Computed values

We ran PBEsol on a neutral As vacancy (site 2 of 4) in Ga2AlAs2Sb (Pm) (24-atom cell) (remark: doubtful) and found that its total spin moment m<sub>s</sub> of the cell is 0.481 Bohr magnetons and its largest local spin magnetic moment μ<sub>spin</sub> is 0.028 Bohr magnetons. We ran LDA on the monoclinic Ag<sub>2</sub>CdGeSe<sub>3</sub>Te(010) surface (Cm) (16.8-Å-thick slab) (remark: doubtful: it includes the strain energy of another functional's geometry) and found that its surface energy is 0.49 J m⁻².